According to WC, Pd3Ag2Hg2 [C2/c] (remark: doubtful: it includes the strain energy of another functional's geometry) has a Pd3Ag4–Pd3Hg4 mixing energy (Immm endmembers as reference) of -65.86 meV atom⁻¹.

According to DFT-PBEsol, AgHg3Pd3 [C2/m, No. 12] (remark: doubtful: the cell and its end members may not have kept one structure) has a Pd3Ag4–Pd3Hg4 mixing energy (Immm endmembers as reference) of -41.77 meV atom⁻¹.